First-principles data

At the HSE level, Cl6CsPa [F-43m] shows a computed E_g (direct) of 4.30 eV, a computed electronic band gap E_g with SOC included of 4.12 eV and a computed SOC-corrected minimum direct gap of 4.12 eV.